rev-vdW-DF2 run on (CH₃)₂NNH₂ adsorbed on the (111) surface of rhodium precovered with 1.3 hfac per nm², 1.57 nm² cell, hfac: hexafluoroacetylacetonate (remark: this method missed its lab check on clean surfaces; the clean surface's cell may differ in width) finished: ΔE_ads relative to the clean surface (positive = weaker adsorption) = -0.49 eV
r2SCAN+rVV10//rev-vdW-DF2 run on (CH₃)₃CN-precovered Mo(321) (3.0 (CH₃)₃CN per nm²) with adsorbed NH₂NH, 1.67 nm² surface supercell (remark: the same calculation in rev-vdW-DF2 missed its lab check on clean surfaces; the layer rearranges into a lower form than its reference; the search may have missed a lower arrangement of the layer; the clean surface's cell may differ in width) finished: ΔE_ads relative to the clean surface (positive = weaker adsorption) = 0.40 eV
RPBE//rev-vdW-DF2 run on CO-precovered Ru(0001) (3.9 CO per nm²) with adsorbed Ru(CO)₄, 1.02 nm² surface supercell (remark: the same calculation in rev-vdW-DF2 missed its lab check on clean surfaces; a ligand is bound by another atom than usual; an adsorbed state may be short-lived; it may split as it lands) finished: ΔE_ads relative to the clean surface (positive = weaker adsorption) = 0.50 eV